Calculated properties

monoclinic hafnium oxide [P2_1/c, #14], pair made of Hf-site Nb and Hf-site Sc (NbHf–ScHf), charge -1, spin 1/2, about C1 symmetry, nucleus: Hf with 7 O at 2.02 to 2.26 Å, 3.39 Å from the atom with the most spin
functional: PBEsol on HSE06 geometries
net unpaired spin inside the atomic Voronoi polyhedron: 0.012 electrons